Simulation summary

Within r2SCAN-D4, Ag on framework B in siliceous CHA zeolite with 1 Ge is found to have a binding energy of CO of 94.8 kJ mol⁻¹, a binding energy of CO<sub>2</sub> of 39.6 kJ mol⁻¹, a calculated density of 1.85 g cm⁻³ and a diameter of the largest free sphere (D<sub>f</sub>) of 3.1 angstrom.